DFT results

At the r²SCAN+rVV10 level, tetragonal europium bismuth oxide Eu4Bi2O in I4/mmm shows a V/N of 28.9 Å^3/atom. According to r²SCAN+rVV10, tetragonal indium zirconium bromide In2ZrBr6 in P4/mnc has a reaction energy for loss of bromine as a solid of 1.60 eV/atom and a weight loss as bromine in the first decomposition step of 30.0 %. According to r²SCAN+U, triclinic vanadium oxide V7O8 in P-1 has an enthalpy of formation of -2.25 eV/atom. According to r²SCAN, cubic lead hafnium fluoride PbHfF6 in Fm-3m has a net magnetization of 0.00 μB per atom.